First-principles data

We ran r2SCAN+rVV10 on diamond(100)-(2×1), with one H on each dimer atom, after replacing 4.0 H per nm² by Br (1.01 nm² cell) (remark: from a provisional projection) and found that its ICOHP_avg,before of retained C–C back bonds for surface C that ends up bonded to 1 added Br is -10.07 eV and its final-state average ICOHP of the unbroken back bonds to C of surface C atoms having 1 added Br neighbours is -10.29 eV. When the 4H-SiC(0001̄) surface with every top-layer C capped by one H, after 12.2 H per nm² are exchanged for Br (0.98 nm² cell) is calculated with r2SCAN+rVV10 (remark: a rebuilt layer, which a real surface needn't reach; from a provisional projection; on the hexagonally stacked one of this polytype's two terraces), the initial-state average ICOHP of the back bonds to C left unbroken, for surface Si that gains 1 added Br neighbours is -7.27 eV and the ⟨ICOHP⟩ of intact Si–C backbonds, after modification, surface Si with 1 added Br is -6.97 eV.